DFT results

| compound | space group | method | highest polar longitudinal frequency [cm-1] |
|---|---|---|---|
| CaAgBiS₃ | #11 | DFT-r2SCAN | 276 |